DFT results

Task: estimate the hybrid DFT (HSE06) result for the neutral point defect V(K) in tetragonal Cu4KS3 (P4/mmm, No. 123) (32-atom cell, from the pure elements) (remark: doubtful: it includes the strain energy of another functional's geometry).
Answer: formation enthalpy 2.9 eV

Q: What does DFT-PBEsol give for a neutral C interstitial in Hf5VC2N4 (P3m1) (48-atom cell, from the pure elements)?
A: The formation enthalpy is 3.5 eV.

Q: What does hybrid DFT (HSE06) give for the neutral point defect V(S) in tetragonal PS4Sc4 (I4/m, No. 87) (36-atom cell, from the pure elements) (remark: doubtful: it includes the strain energy of another functional's geometry)?
A: The formation enthalpy is 4.5 eV.

Q: What does DFT-PBEsol give for the neutral point defect Ga(As) (site 2 of 3) in orthorhombic As7Ga8P (Fmm2, No. 42) (32-atom cell, from the pure elements) (remark: doubtful: the k-mesh, or the interpolation on it, may be too coarse)?
A: The formation enthalpy is 1.8 eV.